First-principles data

methylated amorphous SiO$_{2}$ with 2.8 Si-CH$_{3}$/nm² and 1.4 OH/nm² (model of SiOCH), dicarbonyl(cyclopentadienyl)(ethyl)ruthenium adsorbed on a full inhibitor layer of (dimethylamino)trimethylsilane (bound by SiMe3(NMe2) + H* → SiC3H9* + C2H7N; 0.7 per nm²), in-plane cell area 1.45 nm² | HSE06-D3(BJ)//r2SCAN+rVV10 (remark: not checked against measurements; one patch of a glass that a learned potential made; the slab may have a lower form) | energy change on adsorption of the intact molecule (negative if bound): -0.70 eV
Ru(0001) (clean surface), reaction Ru(acac)2(CO)2 → Ru(acac)(CO)2* + acac* (Ru(acac)2(CO)2 = bis(acetylacetonato)dicarbonylruthenium), in-plane cell area 1.57 nm² | RPBE//r2SCAN+rVV10 (remark: r2SCAN+rVV10 missed its lab check on barriers; a higher saddle may lie on the way; crowded by its periodic images; the adsorbed molecule has a nearly broken bond) | reaction barrier from the adsorbed state: 0.97 eV
perovskite-phase SrTiO$_{3}$ with 1 scandium and 1 tantalum co-substituted for titanium in every 8 formula units, zero-stress geometry with Cm symmetry, lowest-energy atomic arrangement found, axes chosen so that a$_{pc}$ ≤ b$_{pc}$ ≤ c$_{pc}$ | LDA (remark: the same calculation in r2SCAN+rVV10 missed its lab check; functionals give different space groups; the cell is polar, so this may be a frozen ferroelectric's response; omits the quantum motion that keeps real SrTiO3 non-polar) | soft-mode frequency along the a axis: 97 cm-1 | b-axis soft-mode frequency: 33 cm-1 | frequency of the soft mode polarized along c: 33 cm-1 | fractional soft-mode contribution to ε$_{ion}$ along a: 0.15 | b-axis soft-mode contribution normalized to the b-axis ionic dielectric constant: 0.63 | c-axis soft-mode contribution normalized to the c-axis ionic dielectric constant: 0.63
gaseous Fe(C4H6)⁺, quartet, cation of: (butadiene)iron | ωB97X-D3(BJ) | energy of zero-point vibrations: 2.365 eV
TaN (tantalum nitride) (space group P$\bar{6}$m2, No. 187), (10$\bar{1}$0) face, WC-type structure, 17.8 Å slab, relaxed in the 1×1 cell, cut between atomic planes 1.70 Å apart, with N outermost on one side and Ta on the other, on the side cut with N outermost, for the N atom 2.36 Å below the outermost atom | r2SCAN | outward displacement from the ideal bulk position: 0.00 Å | lateral atomic relaxation from the bulk-truncated position: 0.00 Å | QTAIM atomic charge: -1.63 e | closest N-Ta contact: 2.221 Å
InGaZnO$_{4}$ in the amorphous phase, Ga atom (bonded to 4 O; 3.77 Å from the defect) at interstitial H (charge +1; as a hydroxyl; nearest metals Ga at 2.5 Å, Zn at 2.5 Å, Zn at 2.7 Å, Ga at 2.7 Å and Ga at 2.8 Å) | LAK on r2SCAN geometries (remark: such values missed their lab check; a learned potential made the glass; includes a lasting rearrangement of the glass; the sign means little, as η is near 1) | quadrupole interaction constant C_Q of the ⁷¹Ga nucleus: -16.0 MHz
cubic AsGa, Sr-on-Ga substitution, relaxed off-site Sr configuration, -1 charge state | r2SCAN | distance of the strontium atom from its nominal lattice position: 0.64 Å
octafluorocyclobutane adsorbed on bare TiN(100), adsorbed as the whole molecule, 0.86 per square nanometre | rev-vdW-DF2 (remark: the same calculation in r2SCAN+rVV10 missed its lab check; at best metastable, as a reacted form is lower in r2SCAN+rVV10) | binding energy to the surface (negative if bound): -0.34 eV
pseudomorphic V on Al(100) | PBEsol (remark: the same calculation in r2SCAN+rVV10 missed its lab check on wetting) | formation energy per atom of monolayer 1 relative to the unstrained bulk metal (negative = wetting): 0.99 eV | Δγ for the first monolayer, bulk-metal reference: 1.96 J/m² | energy per film atom to move the first monolayer from on top of the substrate to just below its top layer: -1.10 eV
wurtzite GaN with Mg on 16.7% of the cation sites and Si on 16.7% of the cation sites, (0001) film at +2% biaxial strain, one quasi-random Ga32Mg8Si8N48 cell | r2SCAN (remark: the same calculation in r2SCAN+rVV10 missed its lab check) | ε$_{xx}$^∞ (x ⊥ c): 5.15 | high-frequency dielectric constant parallel to the c axis: 5.20
α-N$_{4}$Si$_{3}$, O interstitial, μ$_{i}$ = μ$_{i}$(pure element) for every species | HSE06 (remark: a lower state may be missing; not checked against measurements) | formation energy with the Fermi level at midgap: 0.77 eV | favoured charge state with the Fermi energy at the middle of the band gap: -2 e | formation energy in the +1 charge state with the Fermi level at the valence band maximum: 0.86 eV | formation energy in the 0 charge state with the Fermi level at the valence band maximum: 1.76 eV | formation energy in the -2 charge state with the Fermi level at the valence band maximum: 6.90 eV
unsupported (010) nanosheet comprising 8 cationic layers of orthorhombic Pca21-HfO$_{2}$, polarization along c, H$_{2}$O adsorbed on both sides, 2 per side per 26 Å² surface cell | r2SCAN on r2SCAN+rVV10 geometries (remark: not checked against measurements; sensitive to the arrangement of H) | abs(E$_{vac}$(top face) − E$_{vac}$(bottom face)): 0.00 eV
H/Si(111) at a coverage of one H on each first-layer Si, reaction Si-H* + AlMe2(OiPr) → Si-AlMe(OiPr)* + CH4 (ligand exchange on a hydrogen-ended surface), A$_{cell}$ = 1.15 nm² | transition-state theory on HSE06-D3(BJ)//r2SCAN+rVV10 with a ωB97M-V cluster correction (remark: not checked against measurements) | log10 of the rate constant (s⁻¹) for reaction from the adsorbed state at 100 °C: -8.5 | log10 of the rate constant (s⁻¹) for reaction from the adsorbed state at 200 °C: -4.3 | log10 of the rate constant (s⁻¹) for reaction from the adsorbed state at 300 °C: -1.5 | log10 of the rate constant (s⁻¹) for reaction from the adsorbed state at 400 °C: 0.4
Nb at an W site in a-W$_{2}$N, sample mean, one value per site | PBEsol on r2SCAN geometries (remark: not checked against measurements; a learned potential made the glass; some hops end in hardly any well; sites were chosen for an easy hop of the host's atom) | E$_{m}$ (hop into adjacent W vacancy): 1.12 eV | ΔE$_{a}$ vs W self-diffusion, vacancy hop (barrier difference − binding): -0.78 eV
CH$_{2}$CHCCH* on Al/Ir-terminated IrAl(110) | rev-vdW-DF2 (remark: this method missed its lab check) | ΔE$_{ads}$ (negative for stable adsorption): -2.94 eV | E$_{f}$ (vs. CH$_{4}$(g), H$_{2}$(g)): 3.97 eV
gas-phase abstraction Ru(C2H5)Cp(CO)2 + CH3 → Ru(CH3CH)Cp(CO)2 + CH4 | ωB97X-D3(BJ) | ΔS of reaction at 1 bar and 298 K: 4.8 J/(mol K) | ZPE contribution to the enthalpy of reaction: 1.9 kJ/mol
gas-phase reaction Ta(N(CH3)2)5 → Ta(CH3NCH2)(N(CH3)2)3 + HN(CH3)2 | PBE0-D3(BJ) (remark: the same calculation in ωB97M-V missed its lab check on main-group barriers) | ΔH‡(298 K), single step: 127.2 kJ/mol | activation entropy ΔS‡ at 298 K, 1 bar, one step: 16 J/(mol K)
gas-phase reaction Al(CH3CH(CH3)O)I2 → AlI2 + CH3CH(CH3)O | a collision-limit estimate on r2SCAN-D4//PBE0-D3(BJ) with Lindemann falloff (remark: not checked against measurements) | log10 of an upper bound on the rate constant in s⁻¹ at 300 °C, in 100 Pa of N$_{2}$: -19.9
elementary step MoO(CH$_{3}$)Cl$_{3}$* + * → MoOCl$_{3}$* + CH$_{3}$* on Mo(321) | RPBE//rev-vdW-DF2 (remark: this method puts whole depositions too far uphill) | reaction energy E$_{rxn}$, non-interacting separate adsorbates: -1.14 eV
Si substituting for Mo at the (112)[1-10] symmetric tilt grain boundary in C11b MoSi2, one antisite atom per 0.82 nm² | PBEsol (remark: not checked against measurements; the antisite atom relaxes over 1 Å off that site) | energy of the solute at its most stable segregation site minus that on a substitutional site in bulk MoSi$_{2}$: -2.52 eV
Al$_{3}$O$_{3}$N glass, reaction Al-O + H2O → Al-OH + H-O of one molecule with one Al-O bond, one representative bond, length 1.72 Å, reacting Al center with 3 O and 1 N neighbors, departing O with 3 Al at 109° and 144° relative to the bond | rev-vdW-DF2 on r2SCAN+rVV10 geometries (remark: barely checked against measurements; a learned potential made the glass; other bonds change too; probably about 0.2 eV too low, to judge by coupled cluster on molecules; the search is unsure in glasses with a metal; the attacked bond doesn't fully break; includes a lasting rearrangement of the glass) | energy of the transition state with respect to the separated reactants (free molecule and glass): 1.55 eV
dissociation of SiH$_{2}$N(C(CH$_{3}$)(NCH(CH$_{3}$)$_{2}$))(CH(CH$_{3}$)$_{2}$)* into iPr-amd* and SiH$_{2}$* on Si-terminated NiSi$_{2}$(111), iPr-amd: N,N'-diisopropylacetamidinate | harmonic transition-state theory on rev-vdW-DF2 (remark: this method missed its lab check on barriers) | log10 of the forward rate constant in s⁻¹ at 200 °C: 6.3 | log10 of the forward rate constant in s⁻¹ at 300 °C: 7.6 | log10 of the forward rate constant in s⁻¹ at 400 °C: 8.5 | log10 of the reverse rate coefficient in s⁻¹ per surface site at 300 °C, for unit coverages of the reacting species: 7.2
Co adatom on Si-terminated fluorite CoSi2(311), unreconstructed surface, lowest-energy termination | PBEsol (remark: not checked against measurements; its lowest form is Si vacancy plus Si adatom plus Co adatom; this ideal face wouldn't be stable in equilibrium) | effective formation energy E$_{f}$,eff at T = 300 °C, referenced to the stoichiometric bulk: 0.59 eV
gas-phase reaction B(OiPr)3 + HF → BF(OiPr)2 + iPrOH | ωB97M-V//PBE0-D3(BJ) (remark: not checked against measurements; the barrier from the reactants' complex may be much higher) | single-step enthalpy of the transition state relative to separated reactants at 298 K: 62.2 kJ/mol | G$_{TS}$ − ΣG(separated reactants) at 298 K and 1 bar, one step: 105 kJ/mol | G$_{TS}$ − ΣG(separated reactants) at 500 K and 1 bar, one step: 134 kJ/mol | G$_{TS}$ − ΣG(separated reactants) at 700 K and 1 bar, one step: 164 kJ/mol